{"compound": "iridium oxide", "space_group": "P4_2/mnm, #136", "system": "I hopping between interstitial positions, slowest axis, ∥ (001) plane", "method": "r2SCAN+rVV10 + harmonic transition-state theory on rescaled r2SCAN geometries and vibrations", "remark": "not checked against measurements; the small cell strains the interstitial, raising its energy; in at least one functional the barrier is too small to resolve; most of the impurity would be trapped at vacancies, so a measured diffusivity would be lower; reaching this path from the most stable site may cost more", "log10 of the diffusion coefficient in m²/s at 100 °C": -27.6, "log10 of the diffusion coefficient in m²/s at 400 °C": -18.2, "log10 of the diffusion coefficient in m²/s at 800 °C": -13.8, "activation energy for diffusion from the Arrhenius slope at 400 °C [eV]": 1.56, "common logarithm of the diffusion frequency factor D₀ in m²/s at 400 °C": -6.5}
{"compound": "clean Co(0001) surface", "system": "surface Co atom (bonded to 9 Co, and to O of the adsorbate; 0.1 Å above the adsorbate-free surface's top heavy atom; one of 2 alike) beside intact adsorbed acetone, coverage = 1.19/nm2", "method": "PBEsol ΔSCF on r2SCAN+rVV10 geometries", "remark": "its calibration, in a metal, may not carry over; about the mean of a spin-split line", "EB(Co 2p3/2) (EF = 0, calibrated to one experimental line) [eV]": 778.20}
{"compound": "amorphous phase of In-Ga-Zn-O with 1:1:2 cation stoichiometry", "system": "Zn atom (bonded to 3 O; to 4 O without the defect; 1.60 Å from the defect) at an O vacancy (charge 0; the missing O was bonded to 1 Ga and 2 Zn; nearest metals Zn at 1.6 Å, Ga at 1.6 Å, Zn at 2.1 Å, Zn at 3.3 Å and Ga at 3.3 Å)", "method": "HSE06 on r2SCAN geometries", "remark": "such values missed their lab check; a learned potential made the glass; includes a lasting rearrangement of the glass; the sign means little, as η is near 1", "nuclear quadrupole coupling constant C_Q of ⁶⁷Zn [MHz]": 11.9}
{"compound": "α-cristobalite SiO2(101) with 4.9 F per nm²", "system": "Hf atom (bonded to 4 N, and to F of the surface) of intact adsorbed Hf(NEtMe)4, coverage 0.61 per nm²", "method": "r2SCAN on r2SCAN+rVV10 geometries", "Bader atomic charge q(Hf) in the electronic ground state [e]": 2.36, "Bader charge on core-ionised Hf, counting the hole's positive charge [e]": 2.35, "Bader electrons gained by the adsorbate upon core-hole creation (overestimates the charge transfer)": 0.10}
{"compound": "cubic diamond (carbon)", "system": "Be_C-Al_C complex, ground-state structure at each charge state q", "method": "DD-r2SCAN", "lowest diagonal component of the elastic dipole tensor in its principal axes, for charge state +1 and a Fermi level at the valence band edge (positive if it swells the crystal) [eV]": 11.6, "elastic dipole tensor, middle principal component, q = +1, EF at VBM, positive if the defect expands the lattice [eV]": 35.3, "P_max(q = +1, EF = E_VBM), largest eigenvalue of the elastic dipole tensor (positive = expansion) [eV]": 35.3}
{"compound": "Zn/Zr co-substituted AlN in the layered hexagonal phase, kept flat, with cation-site fractions of 16.7% and 16.7%, respectively", "system": "εxx = εyy = +3% referred to the wurtzite phase's (0001) plane, one SQS realization, Al32Zn8Zr8N48", "method": "r2SCAN+rVV10", "average effective coordination number of Al": 3.9, "average bond length of Al [angstrom]": 1.910, "average effective coordination number of Zn": 3.9, "average bond length of Zn [angstrom]": 2.027, "average effective coordination number of Zr": 4.5, "average bond length of Zr [angstrom]": 2.079}
{"compound": "BaTiO3 in the perovskite structure with 1 Ca and 1 Zr substituting for Ba and Ti, respectively, per 8 f.u.", "system": "single quasirandom supercell, fully relaxed at zero pressure, R3m phase, pseudocubic lattice parameters a ≤ b ≤ c", "method": "GGA-PBEsol", "remark": "the same calculation in r2SCAN+rVV10 missed its lab check; the cell is polar, so this may be a frozen ferroelectric's response", "a-axis soft-mode frequency [1/cm]": 59, "soft-mode frequency along the b axis [1/cm]": 59, "soft-mode frequency ωs in the c direction [1/cm]": 59, "ratio of the soft-mode dielectric strength to the ionic permittivity along a": 0.31, "relative contribution of the soft mode to the lattice dielectric constant along b": 0.31, "fractional soft-mode contribution to ε_ion along c": 0.31}
{"compound": "amorphous La2O3", "system": "reaction La-O + NH3 → La-NH2 + H-O of one molecule with one La-O bond, at one 2.46 Å bond picked as typical, with the attacked La bonded to 7 O, and the leaving O to 4 La at angles of 104°, 106° and 135° to the bond", "method": "r2SCAN+rVV10", "remark": "this method missed its lab check on reaction energies; a learned potential made the glass; other bonds change too; the search is unsure in glasses with a metal; the attacked bond doesn't fully break; includes a lasting rearrangement of the glass", "free energy change of the reaction at 25 °C with every gaseous species at 1 bar [eV]": 0.73, "free energy change of the reaction at 400 °C with every gaseous species at 1 bar [eV]": 1.33, "free energy change of the reaction at 900 °C with every gaseous species at 1 bar [eV]": 2.06}
{"compound": "monoclinic hafnium oxide", "space_group": "P2_1/c, #14", "system": "As_O, threefold-coordinated O site, charge state +1, As relaxed off-site into an interstitial–vacancy-like configuration", "method": "HSE06 (partly with r2SCAN force constants) + T-matrix", "remark": "not checked against measurements; the defect's scattering is probably a little low; a charged defect's resonance can depend on the cell's size; the host's anharmonic force constants fit less well than usual", "first (lowest) phonon-scattering resonance frequency, from phase shifts, whether sharp or broad [THz]": 2.1}
{"compound": "Co-on-Ru substitutional defect at a CsCl-type RuAl Σ5 (210)[001] symmetric tilt CSL boundary", "system": "0.84 solute atoms/nm²", "method": "DFT-LDA", "μ(Co solute) [μB]": 1.05}
{"compound": "a-GaZnO (Ga:Zn = 2:1)", "system": "O atom (bonded to 3 Ga; 2.62 Å from the defect) at an O vacancy holding one H (charge -1; as H on metal; the missing O was bonded to 2 Ga and 1 Zn; nearest metals Zn at 1.8 Å, Ga at 1.8 Å, Ga at 2.4 Å, Ga at 3.0 Å and Ga at 3.2 Å)", "method": "r2SCAN meta-GGA", "remark": "not checked against measurements; a learned potential made the glass; it may ionize in a larger cell; metals trap two of the electrons; without the cell's charged background, about 0.2 eV higher per unit of positive charge; with the core hole its sign may differ", "initial-state contribution to the O 1s binding energy shift from the average over O atoms in the defect-free film [eV]": 0.32, "ΔEB(O 1s, initial state) with respect to the same site in the defect-free cell [eV]": -0.03}
{"compound": "InGaZnO4 (R3m) with La on 6.25% of the In sites (7.7×10²⁰ cm⁻³)", "system": "crystal with Ga and Zn in separate layers, periodic array of neutral dopants, at the undoped r2SCAN lattice, no spin-orbit coupling", "method": "r2SCAN meta-GGA", "remark": "not checked against measurements", "free carriers per dopant in the host bands": 0.00}
{"compound": "magnesium oxide", "space_group": "Fm-3m, #225", "system": "N_O-Al_Mg complex, ground-state structure at each charge state q", "method": "DD-r2SCAN", "remark": "not checked against measurements", "trap level Et − Ev (+/0) [eV]": 2.99, "pressure coefficient of ε(+1/0) − EV [meV/GPa]": -2, "pressure coefficient of EC − ε(+1/0) [meV/GPa]": 67}
{"compound": "interstitial H in amorphous In-Ga-Zn oxide (In:Ga:Zn = 4:1:1)", "system": "174-atom sample no. 3, Fermi level at the conduction band minimum, against ½H2", "method": "HSE06 (relaxed in HSE06)", "remark": "a learned potential made the glass; not checked against measurements", "defect formation energy at the lowest-energy site, q = +1 [eV]": -1.26}
{"compound": "Mo5Si3", "space_group": "I4/mcm", "system": "W5Si3-type structure, in tension along [110], other stresses relaxed", "method": "r2SCAN meta-GGA", "remark": "past the first instability in r2SCAN", "strain energy at 12.5% tensile strain [meV/atom]": 175.9, "strain energy at 15% tensile strain [meV/atom]": 232.5, "strain energy at 17.5% tensile strain [meV/atom]": 290.2, "strain energy at 20% tensile strain [meV/atom]": 347.4, "strain energy at 22.5% tensile strain [meV/atom]": 402.9}
{"compound": "antipolar Pbca phase of ZrO2 with 3.12% of anion sites occupied by N and 1.56% of O sites left vacant for charge compensation", "system": "constrained to polar-phase (111) (ε_biaxial = 0%), own most stable orientation, Zr32O61N2 per cell", "method": "r2SCAN meta-GGA", "remark": "not checked against measurements", "relative energy with respect to the ferroelectric Pca2_1 film [meV per formula unit]": -7.2}
{"compound": "Si2H6 on Si-terminated NiSi2(111) with 9.5 Cl atoms per nm² preadsorbed", "system": "surface cell area 1.15 nm²", "method": "rev-vdW-DF2", "remark": "this method missed its lab check on clean surfaces; the surface itself rearranges", "binding energy to the surface (negative if bound) [eV]": -0.27, "ΔΔE_ads vs. clean surface (positive = weaker binding) [eV]": 0.09}
{"compound": "amorphous phase of In-Ga-Zn-O with 2:1:2 cation stoichiometry", "system": "O atom (bonded to 2 In and 1 Ga; 3.48 Å from the defect) at interstitial H (charge -1; as a hydroxyl; nearest metals Zn at 2.3 Å, Zn at 2.4 Å, In at 2.4 Å, Zn at 2.5 Å and Ga at 3.3 Å)", "method": "r2SCAN meta-GGA", "remark": "such values missed their lab check; a learned potential made the glass; it may ionize in a larger cell; metals trap two of the electrons, and in HSE06 such forms are almost never as stable as charge +1", "nuclear quadrupole coupling constant C_Q of ¹⁷O [MHz]": 5.26, "quadrupolar asymmetry": 0.43}
{"compound": "tetragonal PbTiO3", "space_group": "P4mm", "system": "interstitial Pt, with the pure elements as reservoirs", "method": "rev-vdW-DF2 with HSE06 band edges", "remark": "a lower state may be missing; not checked against measurements", "midgap formation energy [eV]": 2.88, "stable charge state q at midgap EF [e]": 2}
{"compound": "F on O's site in amorphous In-Zn oxide (In:Zn = 1:3)", "system": "at an O site originally bonded to Zn at 1.99 Å, Zn at 2.02 Å, In at 2.13 Å, In at 2.30 Å", "method": "HSE06 (relaxed in HSE06)", "remark": "a learned potential made the glass; not checked against measurements; one site in one model; includes a lasting rearrangement of the glass", "Fermi level, counted upwards from the conduction band minimum, at which the ion takes two electrons and parts into a neutral O vacancy and a distant ion (charge +1) [eV]": 0.89}
{"compound": "perovskite BaTiO3 with 1 La for Ba and 1 Al for Ti in 8 formula units", "system": "one quasi-random cell, stress-free, space group R3m, pseudocubic axes a ≤ b ≤ c", "method": "DFT-LDA", "remark": "the same calculation in r2SCAN+rVV10 missed its lab check; the cell is polar, so this may be a frozen ferroelectric's response", "a-axis soft-mode frequency [1/cm]": 79, "soft-mode frequency along the b axis [1/cm]": 79, "soft-mode frequency ωs in the c direction [1/cm]": 79, "ratio of the soft-mode dielectric strength to the ionic permittivity along a": 0.38, "relative contribution of the soft mode to the lattice dielectric constant along b": 0.38, "fractional soft-mode contribution to ε_ion along c": 0.38}
{"compound": "the reaction Mo(NH3)(PF3)4* → Mo(NH2)(PF3)4* + H* on Mo/N-terminated β-Mo2N(001)", "method": "rev-vdW-DF2", "N-H separation at the saddle point for the dissociating bond [angstrom]": 1.32, "TS imaginary mode frequency with a frozen slab (absolute value) [1/cm]": 1108, "net adsorbate charge at the transition state from Bader analysis [e]": -1.07, "ZPVE correction to the forward barrier height [eV]": -0.18}
{"compound": "Cl diffusion along the coincidence interface of Cu(001) with TiN(001)", "system": "13:9 supercell match, relative rotation 33.7°, with the strain (1.5% and 1.5%) applied to TiN", "method": "GGA-PBEsol", "remark": "the same calculation in r2SCAN missed its lab check; an idealized interface; may depend on the cell's width", "migration energy of the Cl interstitial or interstitialcy along [110] [eV]": 1.18, "migration energy of the Cl interstitial or interstitialcy along [-110] [eV]": 1.18}
{"compound": "HBr adsorbate on NH2/NH-terminated β-Si3N4(10-10) (4.5 NH2 nm⁻², 4.5 NH nm⁻²)", "system": "coverage 0.76 per nm², reacted: split into Br (unbound) and H (on N), 1 Br-H bond opened", "method": "HSE06-D3//r2SCAN+rVV10", "remark": "not checked against measurements; other products may be lower", "reactive adsorption energy from the gas (negative if exothermic) [eV]": -1.88}